{"compound": "Sc₂BiSbTe₆", "space_group": "Pm", "system": "two-dimensional structure, 1-layer slab", "method": "rev-vdW-DF2", "remark": "doubtful", "ionization potential [eV]": 5.9}
{"compound": "CsNaPH (11-20) surface", "space_group": "P3m1", "system": "film thickness 15.2 Å", "method": "optB86b-vdW", "ionization potential [eV]": 3.1}
{"compound": "cerium(IV) silicate (110) surface", "space_group": "I4₁/amd", "system": "film thickness 4.9 Å", "method": "mTASK", "ionization potential [eV]": 7.3}
{"compound": "TiS2I2", "space_group": "C2/m", "system": "sheet, 2 layers", "method": "r2SCAN+D3(BJ)", "ionization potential [eV]": 6.1}
{"compound": "LaYBi₂ (11-20) surface", "space_group": "R-3m", "system": "film thickness 9.1 Å", "method": "r²SCAN", "ionization potential [eV]": 3.7}
{"compound": "SrCaO4", "space_group": "C2/m", "system": "(010) surface, 4.7 Å film", "method": "r²SCAN", "ionization potential [eV]": 3.9}
{"compound": "CuAlTe2", "space_group": "Pm", "system": "sheet, 3 layers", "method": "r2SCAN+D3(BJ)+SOC", "ionization potential [eV]": 4.5}
{"compound": "BeCu₂I₄ (101) surface", "space_group": "I-42m", "system": "film thickness 15.8 Å", "method": "r²SCAN", "ionization potential [eV]": 5.4}
{"compound": "MgTi₃O₆ (11-20) surface", "space_group": "R-3", "system": "film thickness 5.2 Å", "method": "PBEsol", "ionization potential [eV]": 4.0}
{"compound": "CsCl₂ (010) surface", "space_group": "C2/m", "system": "film thickness 7.1 Å", "method": "HSE06", "ionization potential [eV]": 5.8}
{"compound": "hafnium disulfide", "system": "two-dimensional structure", "method": "vdW-DF2", "ionization potential [eV]": 6.8}
{"compound": "Cs₂HgSnTe₄ (100) surface", "space_group": "I-42m", "system": "film thickness 9.0 Å", "method": "r²SCAN", "ionization potential [eV]": 5.3}
{"compound": "BeCN₂ (110) surface", "space_group": "I-42d", "system": "film thickness 13.6 Å", "method": "PBEsol", "ionization potential [eV]": 6.6}
{"compound": "Ga₆Te₅Se", "space_group": "Cm", "system": "two-dimensional structure, layer count 2", "method": "HSE06+D3", "remark": "doubtful", "ionization potential [eV]": 5.3}
{"compound": "HPbOI", "space_group": "C2/m", "system": "two-dimensional structure, layer count 3", "method": "LDA", "ionization potential [eV]": 6.0}
{"compound": "SnZnSeTe", "system": "two-dimensional structure", "method": "r²SCAN", "remark": "doubtful", "ionization potential [eV]": 6.3}
{"compound": "La2S3", "space_group": "C2/m", "system": "(010) surface, 18.9 Å film", "method": "HSE06", "ionization potential [eV]": 5.6}
{"compound": "SrCuBiS₃ (010) surface", "space_group": "P2₁/m", "system": "film thickness 5.9 Å", "method": "vdW-DF2", "ionization potential [eV]": 4.7}
{"compound": "barium molybdate (100) surface", "space_group": "P2₁/m", "system": "film thickness 13.8 Å", "method": "HLE17", "ionization potential [eV]": 7.7}
{"compound": "Cs₂Zn₂STe₂ (110) surface", "space_group": "C2/m", "system": "film thickness 12.4 Å", "method": "HSE06", "ionization potential [eV]": 4.2}
{"compound": "ZrBrCl", "system": "neutral vacancy on the chlorine sublattice in a sheet, periodic cell with 36 atoms", "method": "HISS", "ionization potential [eV]": 4.5}
{"compound": "In₂GaP₂As (100) surface", "space_group": "I-4m2", "system": "film thickness 4.1 Å", "method": "PBEsol", "ionization potential [eV]": 5.1}
{"compound": "Pb4Cd2Se5Te", "space_group": "P-3m1", "system": "(10-10) surface, 11.0 Å film", "method": "LAK", "ionization potential [eV]": 5.3}
{"compound": "sodium carbide (010) surface", "space_group": "Immm", "system": "film thickness 13.5 Å", "method": "HSE12", "ionization potential [eV]": 6.3}
{"compound": "anticotunnite lithium oxide (010) surface", "system": "film thickness 4.6 Å", "method": "r2SCAN+rVV10", "ionization potential [eV]": 4.1}
{"compound": "perovskite cadmium metastannate (100) surface", "system": "film thickness 5.6 Å", "method": "r2SCAN+D3(BJ)-ATM", "ionization potential [eV]": 6.4}
{"compound": "Na2UO4", "space_group": "Pbam", "system": "(100) surface, 14.2 Å film", "method": "r²SCAN", "ionization potential [eV]": 6.0}
{"compound": "SrMoF₆ (110) surface", "space_group": "I4/m", "system": "film thickness 4.3 Å", "method": "r²SCAN", "ionization potential [eV]": 4.8}
{"compound": "lutetium orthovanadate (001) surface", "space_group": "P2/c", "system": "film thickness 5.1 Å", "method": "HSE06", "ionization potential [eV]": 8.6}
{"compound": "PtGeTe (001) surface", "space_group": "P2₁3", "system": "film thickness 9.4 Å", "method": "r²SCAN", "ionization potential [eV]": 4.8}
{"compound": "BaTlAs", "space_group": "P3m1", "system": "(11-20) surface, 9.2 Å film", "method": "r²SCAN", "ionization potential [eV]": 3.5}
{"compound": "CsCl-type potassium fluoride (110) surface", "system": "film thickness 9.0 Å", "method": "r²SCAN", "ionization potential [eV]": 5.8, "experimental value": "KF (Fm-3m): ionisation energy = 10.44 eV (photoelectric threshold)"}